Within r2SCAN+rVV10 with HSE06 band edges, R-3m RbErO2(10-11) on I-42d MgGeP2(110) (remark: 4f levels left out) is found to have a valence band lineup (film measured from the substrate) of -2.61 eV and a conduction band lineup (film measured from the substrate) of 0.393 eV.

Within r2SCAN+rVV10 with HSE06 band edges, Ca4Sb2O(001) on a SnO2(100) substrate, coincidence cell 2 is found to have a valence band lineup (film measured from the substrate) of 2.67 eV and a conduction band lineup (film measured from the substrate) of 1.18 eV.

KPrTe2(10-14) on an InP(110) substrate was studied in r2SCAN+rVV10 with HSE06 band edges (remark: 4f levels left out), where its valence band lineup (film measured from the substrate) equals 0.0890 eV and its conduction band lineup (film measured from the substrate) equals 0.308 eV.

Within r2SCAN+rVV10 with HSE06 band edges, P63/mmc Na3Sb(0001) on R-3c Al2O3(0001), fit 3 is found to have a valence band lineup (film measured from the substrate) of 3.58 eV and a conduction band lineup (film measured from the substrate) of -3.73 eV.

Within r2SCAN+rVV10 with HSE06 band edges, Ca2Si(100) on a TiO2(100) (P42/mnm) substrate is found to have a valence band lineup (film measured from the substrate) of 3.39 eV and a conduction band lineup (film measured from the substrate) of 0.693 eV.

Within r2SCAN+rVV10 with HSE06 band edges, F-43m InSb(110) on F-43m GaP(110) is found to have a valence band lineup (film measured from the substrate) of 0.464 eV and a conduction band lineup (film measured from the substrate) of -1.66 eV.

Ag3PS4(010) on a BeSe(111)A substrate was studied in r2SCAN+rVV10 with HSE06 band edges, where its valence band lineup (film measured from the substrate) equals -0.153 eV and its conduction band lineup (film measured from the substrate) equals -1.19 eV.

Gd2O3(110) on a GeAsSe(001) substrate was studied in r2SCAN+rVV10 with HSE06 band edges (remark: 4f levels left out), where its valence band lineup (film measured from the substrate) equals -0.494 eV and its conduction band lineup (film measured from the substrate) equals 2.62 eV.